Computed values

formula; space group; case; functional; remark; result
(001)-oriented PtPd8Sn2 surface; Immm; slab thickness = 5.9 Å; HSE; doubtful; D(E) averaged from about 0.2 eV below to about 0.2 eV above EF 0.431 states/eV per atom
CoPd; P-3m1; (10-10) surface, 4.6 Å film; WC; -; magnetic moment per atom 1.05 μB per atom